hybrid DFT (HSE06) run on Cs3H2F (space group I4/mmm), (100) face, 6.5 Å thick film finished: electron affinity (EA) = 0.83 eV
hybrid DFT (HSE06) run on NaCuBrI (space group P3m1), (11-20) surface, 10.8 Å film finished: electron affinity (EA) = 2.31 eV
hybrid DFT (HSE06) run on LiAg3Cl4 (space group I-42m), (100) face, 8.7 Å thick film finished: electron affinity (EA) = 4.59 eV
vdW-DF-cx run on BaMgY2O5 (space group Immm), (100) surface, 5.6 Å film finished: electron affinity (EA) = 1.35 eV